Calculated properties

Sc4Co3Au (space group P4/mmm) / r2SCAN meta-GGA / electrons per atom (filled shells, Sc 3d): 2.0 / band centre from the Fermi level (filled shells, Sc 3d): -1.74 eV / electrons per atom (filled shells, Co 3d): 7.9 / band centre from the Fermi level (filled shells, Co 3d): -1.75 eV / electrons per atom (filled shells, Au 5d): 9.6 / band centre from the Fermi level (filled shells, Au 5d): -5.22 eV
Zr2Au3 intermetallic (space group P4/nmm, #129) / r2SCAN meta-GGA / electrons per atom (filled shells, Zr 4d): 3.1 / band centre from the Fermi level (filled shells, Zr 4d): -2.36 eV / electrons per atom (filled shells, Au 5d): 9.6 / band centre from the Fermi level (filled shells, Au 5d): -5.25 eV